Computed values

Ta diffusion in bulk Ru; PBEsol (remark: the same calculation in r2SCAN missed its lab check); ΔE_sub of Ta relative to the most stable Ta state there: 0.00 eV; ΔE(Ta_Ru–V_Ru) vs. the lowest-energy Ta configuration there: 2.92 eV
Ta diffusion along the Ir(111)/Ti-terminated TiN(111) coincidence interface, matched at 16:13 surface cells, rotated by 13.9°, TiN strained by 0.8% and 0.8%; PBEsol (remark: the same calculation in r2SCAN missed its lab check; an idealized interface); ΔE_sub of Ta relative to the most stable Ta state there: 0.00 eV